r²SCAN+rVV10 predicts that a single Zn adatom at an A step (with a square microfacet) of Ag(111) (remark: this method missed its lab check on metal adatoms) has an adsorption energy at the step's foot, from the free atom (negative if bound) of -1.679 eV.

RPBE predicts that an isolated Rh atom adsorbed at the B-type ledge of Pt(111) (triangular microfacet geometry) (remark: the same calculation in r2SCAN+rVV10 missed its lab check on metal adatoms; the program warned about an electronic state; functionals disagree on its spin) has an adsorption energy at the step's foot, from the free atom (negative if bound) of -4.097 eV.